Relaxed structures from a DFT study of a Si dangling bond (backed by two Si and one O) near the interface of Al2O3 on Si(001)

They can include metastable forms and reference structures, such as a clean host or a free molecule. Learned potentials proposed many of the starting structures, and made any amorphous part.

A reaction's end (Al54H7NO93Si104), relaxed in HSE06:
259
Lattice="10.8885 0 0 0 10.8885 0 0.0498 0.3116 31.9149" pbc="T T T"
O 1.437 4.231 0.075
O 4.026 7.085 0.127
Si 0.229 5.286 0.543
Si 5.103 5.919 0.539
Si 6.005 10.419 0.508
Si 8.371 2.576 0.558
Si 10.695 0.45 0.686
Si 2.552 3.18 0.716
Si 3.032 8.242 0.727
Si 7.736 8.761 0.661
Si 6.871 1.327 1.847
Si 1.38 6.949 1.821
Si 9.561 4.159 1.889
Si 6.801 6.969 1.85
Si 9.497 9.698 1.891
Si 1.426 1.546 1.979
Si 4.11 4.332 1.985
Si 4.308 9.669 2.004
Si 2.846 0.15 3.239
Si 5.522 2.831 3.152
Si 8.205 5.587 3.168
Si 0.037 8.312 3.178
Si 0.007 2.854 3.336
Si 2.714 5.651 3.316
Si 8.212 0.133 3.354
Si 5.543 8.264 3.378
Si 6.865 4.206 4.542
Si 4.165 1.531 4.599
Si 1.392 4.241 4.649
Si 9.564 6.952 4.563
Si 1.427 9.666 4.551
Si 9.571 1.494 4.69
Si 4.113 6.95 4.677
Si 6.888 9.635 4.708
Si 5.506 5.55 5.942
Si 0.086 0.118 5.96
Si 5.5 0.153 5.988
Si 2.783 2.868 5.965
Si 8.202 2.886 5.981
Si 0.031 5.611 5.972
Si 2.758 8.332 5.98
Si 8.255 8.275 6.013
Si 1.43 1.488 7.326
Si 4.156 4.215 7.316
Si 9.574 4.238 7.336
Si 6.86 6.906 7.329
Si 1.413 6.96 7.337
Si 4.126 9.677 7.34
Si 9.626 9.658 7.332
Si 6.864 1.512 7.35
Si 2.772 0.134 8.708
Si 8.259 0.137 8.674
Si 0.055 2.853 8.673
Si 5.495 2.871 8.695
Si 2.808 5.588 8.659
Si 8.223 5.577 8.709
Si 0.073 8.32 8.706
Si 5.499 8.292 8.671
Si 4.145 1.494 10.037
Si 1.448 4.219 9.995
Si 9.588 6.969 10.039
Si 6.894 9.648 10.008
Si 9.597 1.493 10.071
Si 6.867 4.212 10.063
Si 4.153 6.933 10.059
Si 1.413 9.668 10.091
Si 5.553 0.141 11.341
Si 0.1 5.603 11.321
Si 2.773 2.847 11.375
Si 8.202 2.833 11.424
Si 5.555 5.603 11.428
Si 2.778 8.283 11.416
Si 8.231 8.312 11.419
Si 0.051 0.135 11.47
Si 9.615 4.267 12.637
Si 4.184 4.176 12.689
Si 4.216 9.661 12.664
Si 6.855 1.439 12.811
Si 1.434 1.518 12.797
Si 1.394 6.92 12.773
Si 6.929 6.955 12.833
Si 9.536 9.671 12.839
Si 10.866 2.931 14.046
Si 2.836 5.519 14.007
Si 2.909 11.005 14.031
Si 5.498 2.84 14.118
Si 8.382 5.572 14.123
Si 5.537 8.381 14.111
Si 10.883 8.267 14.158
Si 8.163 10.997 14.282
Si 4.171 6.929 15.3
Si 1.481 9.672 15.299
Si 7.01 4.14 15.36
Si 1.445 4.202 15.355
Si 4.13 1.5 15.539
Si 9.539 1.618 15.507
Si 9.582 6.933 15.68
Si 6.761 9.639 15.731
Si 0.527 0.597 16.372
Si 2.183 2.305 16.549
Si 5.75 5.683 16.487
Si 2.686 8.173 16.605
Si 0.523 5.835 16.745
Si 8.006 2.707 17.009
Si 5.606 0.437 17.073
O 1.539 7.082 17.112
Si 7.885 7.993 17.055
N 4.836 4.451 17.277
O 6.773 6.761 17.289
O 6.976 1.393 17.48
H 0.209 0.296 17.798
H 5.372 3.784 17.813
H 4.025 4.667 17.834
O 3.532 8.832 17.805
H 3.988 6.559 18.131
O 2.169 2.389 18.215
O 0.467 5.088 18.208
O 8.271 3.362 18.441
O 8.427 8.665 18.42
H 3.452 6.246 18.542
O 5.209 0.406 18.716
Al 1.046 3.645 19.244
Al 1.597 0.878 19.271
O 1.442 10.066 19.317
Al 7.017 0.904 19.395
Al 3.708 8.28 19.44
O 8.772 0.601 19.579
O 2.483 4.678 19.645
O 5.434 7.651 19.638
O 0.325 2.069 19.669
Al 1.115 6.068 19.781
O 5.353 4.759 19.89
O 7.9 5.61 19.877
Al 8.611 9.614 19.925
O 2.206 7.504 20.012
Al 7.659 3.777 20.141
Al 6.247 6.179 20.078
O 10.657 7.218 20.119
O 6.57 2.325 20.291
O 6.897 10.188 20.324
Al 4.429 0.237 20.394
Al 0.826 8.802 20.372
O 2.889 1.091 20.486
Al 9.824 1.585 20.616
O 0.241 4.684 20.568
Al 3.872 4.451 20.659
Al 9.094 6.634 20.723
O 4.256 9.434 20.677
O 10.125 9.625 20.818
Al 5.993 8.759 20.974
O 8.049 8.105 21.101
O 9.064 3.118 21.154
O 4.121 3.041 21.67
O 6.103 6.605 21.827
O 5.224 0.746 21.904
O 10.607 0.927 22.034
Al 2.79 1.912 22.058
Al 5.848 2.508 22.063
O 6.929 4.053 22.063
O 3.382 5.514 22.064
O 1.344 9.213 22.13
Al 10.431 4.431 22.15
O 9.073 5.683 22.243
O 1.513 3.13 22.383
Al 10.609 10.037 22.524
O 6.192 9.149 22.739
Al 4.651 6.476 22.789
O 7.356 1.671 22.898
Al 8.183 8.444 22.898
Al 6.651 10.938 22.904
Al 8.315 3.122 22.971
Al 2.152 4.645 23.018
O 0.7 5.604 23.066
Al 7.211 5.573 23.111
O 9.973 8.305 23.197
O 2.155 0.893 23.328
O 3.969 7.978 23.267
O 8.329 10.216 23.259
O 10.058 3.159 23.439
Al 2.408 8.772 23.415
Al 0.408 1.792 23.515
O 5.297 2.736 23.985
O 5.477 5.569 24.017
Al 10.886 6.994 23.957
O 7.64 7.151 23.971
O 10.717 10.838 24.243
O 7.954 4.349 24.316
Al 4.965 9.188 24.283
O 2.979 4.132 24.462
O 5.716 10.835 24.493
O 1.454 7.838 24.58
Al 4.745 4.2 24.726
O 3.184 9.762 24.723
Al 9.11 10.483 24.844
Al 2.14 0.445 25.087
Al 5.075 1.427 25.1
O 1.039 2.051 25.298
O 10.255 6.149 25.369
Al 8.866 5.064 25.601
O 3.442 1.568 25.691
Al 7.385 7.683 25.659
O 5.697 8.301 25.652
O 8.541 9.046 25.704
Al 2.321 3.139 25.866
O 8.53 0.597 26.198
Al 1.991 8.438 26.202
O 1.428 10.222 26.439
O 4.496 4.342 26.501
O 7.72 6.102 26.45
O 5.866 2.007 26.583
O 1.847 4.889 26.608
O 9.863 4.223 26.82
O 3.461 7.434 26.763
Al 0.272 5.744 26.93
Al 3.4 5.702 27.076
Al 7.346 1.367 27.201
O 0.793 7.519 27.187
Al 5.182 8.114 27.426
Al 8.22 9.757 27.363
O 2.754 2.875 27.73
Al 4.731 2.865 27.7
O 7.244 8.287 27.675
Al 0.407 10.861 27.755
Al 9.666 2.982 28.007
O 9.93 9.727 27.951
O 7.958 2.647 28.19
Al 7.614 6.589 28.174
O 7.049 10.883 28.235
O 10.613 1.523 28.34
O 5.651 6.543 28.266
O 4.686 9.424 28.392
O 9.43 6.894 28.543
Al 10.633 8.139 28.482
O 0.504 5.234 28.691
O 4.433 1.354 28.802
Al 1.902 4.2 28.82
O 3.322 5.273 28.849
O 1.798 10.949 28.94
Al 2.705 1.547 28.961
O 5.608 3.779 28.971
Al 5.453 10.748 29.14
O 7.962 5.227 29.297
Al 5.004 5.401 29.424
Al 7.291 3.641 29.547
Al 9.812 5.414 29.631
O 9.899 3.515 29.69
O 1.644 2.713 29.872
O 0.553 8.61 29.875
Al 10.859 2.085 30.181
Al 1.402 9.95 30.384
O 5.71 10.904 30.856
O 0.409 0.448 31.042
O 5.525 5.566 31.039
O 7.54 3.17 31.169
O 10.295 6.007 31.182
H 8.208 8.694 31.196
H 3.394 2.858 31.544
O 2.606 9.6 31.515
O 9.79 1.991 31.891
